- monoclinic SmS2 in P21/c: GGA-PBEsol electronic density of states near the Fermi level (within about 0.4 eV) 2.348 states/eV per atom, spin polarization near the Fermi level 94.59 %, largest atomic spin magnetic moment 5.188 μ_B
- orthorhombic Co3Fe3Mn in Fmm2, Fe-site Pt (Pt_Fe) (site 1 of 3), 8.33% Pt substitution: GGA-PBEsol electronic density of states near the Fermi level (within about 0.4 eV) 1.216 states/eV per atom, spin polarization near the Fermi level -20.33 %, net spin magnetic moment per cell 52.64 μ_B, largest atomic spin magnetic moment 2.630 μ_B
- monoclinic TiHf6C5N2 in Cm, neutral Hf monovacancy (V_Hf) (site 1 of 6), supercell of 42 atoms: r²SCAN (remark: doubtful: the average over energy may be far from the value at the Fermi level itself, and can even change the other way) electronic density of states near the Fermi level (within about 0.4 eV) 0.122 states/eV per atom
- orthorhombic MoTiW2Si4 in Pmm2, neutral Ti monovacancy (V_Ti) (next to 6 Si, 2 Ti and 4 W), supercell of 32 atoms: HSE electronic density of states near the Fermi level (within about 0.4 eV) 0.289 states/eV per atom
- tetragonal Al2Ir3Ta in P4/mmm, Al-site In (In_Al), 1-in-8 replacement: DFT-LDA electronic density of states near the Fermi level (within about 0.4 eV) 0.314 states/eV per atom
- rhombohedral BaSi2 in R-3m, Si-site Ge (Ge_Si) (site 2 of 2), 1-in-16 replacement: TASK electronic density of states near the Fermi level (within about 0.4 eV) 0.201 states/eV per atom
- SnGeIn4Se8 in R3m, neutral Sn-on-In antisite (6-fold site), 28-atom cell: r²SCAN+D3(BJ)-ATM+SOC electronic density of states near the Fermi level (within about 0.4 eV) 0.239 states/eV per atom
- C15 Co2Nb in Fd-3m, Nb-site Rh (Rh_Nb), 1-in-8 replacement: DFT-LDA electronic density of states near the Fermi level (within about 0.4 eV) 1.645 states/eV per atom, spin polarization near the Fermi level -2.93 %, net spin magnetic moment per cell 1.809 μ_B, largest atomic spin magnetic moment 0.130 μ_B
- monoclinic Sn2Cu3Pd4 in C2/m, neutral Pd monovacancy (V_Pd) (next to 4 Cu, 4 Pd and 4 Sn), supercell of 36 atoms: HSE electronic density of states near the Fermi level (within about 0.4 eV) 0.274 states/eV per atom
- HfRuRhIn in F-43m, neutral Rh-on-Hf antisite, 32-atom cell: optB88-vdW (remark: doubtful: the average over energy may be far from the value at the Fermi level itself, and can even change the other way) electronic density of states near the Fermi level (within about 0.4 eV) 0.356 states/eV per atom
- orthorhombic Al3Cu2Ba in Cmcm, Cu-site Ni (Ni_Cu), 1-in-8 replacement: r²SCAN+rVV10 electronic density of states near the Fermi level (within about 0.4 eV) 0.293 states/eV per atom
- tetragonal Pd3Co in I4/mmm, Pd-site Pt (Pt_Pd) (site 2 of 2), 1-in-24 replacement: r²SCAN (remark: doubtful: the cells may differ in a second way, such as a distortion that only some of them made, so their differences needn't come from the stated change) electronic density of states near the Fermi level (within about 0.4 eV) 0.931 states/eV per atom, spin polarization near the Fermi level -53.54 %, net spin magnetic moment per cell 24.7 μ_B
- Ti4Rh5Cu in P4/mmm: HSEsol electronic density of states near the Fermi level (within about 0.4 eV) 0.576 states/eV per atom
- hexagonal WC, W-site Au (Au_W), 1-in-18 replacement: OFR2 electronic density of states near the Fermi level (within about 0.4 eV) 0.219 states/eV per atom
- cubic OsRb2F6 in Fm-3m: r²SCAN (remark: doubtful: the run may have ended in a false, metastable or unconverged electronic or spin state) electronic density of states near the Fermi level (within about 0.4 eV) 0.465 states/eV per atom
- orthorhombic Co8NbTa2Ti in Pmm2, neutral Co monovacancy (V_Co) (site 1 of 4), supercell of 24 atoms: GGA-PBEsol electronic density of states near the Fermi level (within about 0.4 eV) 1.413 states/eV per atom, spin polarization near the Fermi level -3.48 %, net spin magnetic moment per cell 1.824 μ_B, largest atomic spin magnetic moment 0.270 μ_B
- cubic InAuNi4 in F-43m, Au-site Hg (Hg_Au), 1-in-4 replacement: HISS (remark: not the ground state; doubtful) electronic density of states near the Fermi level (within about 0.4 eV) 0.571 states/eV per atom
- Hf3Co4Ge2Si2 in Immm: GGA-PBEsol electronic density of states near the Fermi level (within about 0.4 eV) 0.644 states/eV per atom
- tetragonal VTi2CN2 in I4mm, C-site O (O_C), 1-in-5 replacement: DFT-LDA electronic density of states near the Fermi level (within about 0.4 eV) 0.523 states/eV per atom, net spin magnetic moment per cell 0.000 μ_B, largest atomic spin magnetic moment 0.000 μ_B
- HfPdGe in P31m, Ga substituting for Ge (next to 6 Hf and 3 Pd), 1 in 9: r²SCAN+SOC electronic density of states near the Fermi level (within about 0.4 eV) 0.423 states/eV per atom
- rhombohedral Zr3O in R-3c: optB88-vdW electronic density of states near the Fermi level (within about 0.4 eV) 0.638 states/eV per atom
- MoIr3 in P63/mmc, Pb substituting for Mo, 1 in 6: GGA-PBEsol electronic density of states near the Fermi level (within about 0.4 eV) 0.544 states/eV per atom
- orthorhombic AlZn2Rh3 in Cmmm: GGA-PBEsol electronic density of states near the Fermi level (within about 0.4 eV) 0.443 states/eV per atom, polycrystalline shear modulus in the Voigt-Reuss-Hill approximation 97.80 GPa, E_Hill 253.2 GPa, Poisson's ratio from the Hill-averaged bulk and shear moduli 0.295, longitudinal sound velocity v_l (polycrystalline) 5.840 km s⁻¹, aggregate shear-wave velocity V_S 3.151 km s⁻¹
- tetragonal CuMoTi in P4/nmm, Ti-site Hf (Hf_Ti), 1-in-8 replacement: GGA-PBEsol electronic density of states near the Fermi level (within about 0.4 eV) 0.564 states/eV per atom
- 1T-TiTe2, Ti-site Ga (Ga_Ti), 1-in-9 replacement: vdW-DF3-opt1 electronic density of states near the Fermi level (within about 0.4 eV) 0.538 states/eV per atom
- monoclinic Co3Fe5B8 in Pm: GGA-PBEsol electronic density of states near the Fermi level (within about 0.4 eV) 0.708 states/eV per atom, spin polarization near the Fermi level -54.31 %, largest atomic spin magnetic moment 1.198 μ_B
- Cd3La4Ge in P4/mmm: SG4 electronic density of states near the Fermi level (within about 0.4 eV) 0.978 states/eV per atom
- rhombohedral Zn3Ni2Ti2 in R-3m: r²SCAN electronic density of states near the Fermi level (within about 0.4 eV) 0.461 states/eV per atom
- monoclinic Zn8Ir4Sr in C2/m, neutral Ir monovacancy (V_Ir), supercell of 26 atoms: r²SCAN electronic density of states near the Fermi level (within about 0.4 eV) 0.373 states/eV per atom
- VPt3S8 in P-3m1, Fe substituting for Pt (site 1 of 2), 1 in 9: vdW-DF-cx electronic density of states near the Fermi level (within about 0.4 eV) 0.394 states/eV per atom, spin polarization near the Fermi level 23.74 %, net spin magnetic moment per cell 5.036 μ_B, largest atomic spin magnetic moment 1.432 μ_B
- tetragonal Mo2Si in I4/mcm: vdW-DF2 electronic density of states near the Fermi level (within about 0.4 eV) 0.758 states/eV per atom
- cubic InNb3 in Pm-3n: r²SCAN+rVV10 electronic density of states near the Fermi level (within about 0.4 eV) 1.241 states/eV per atom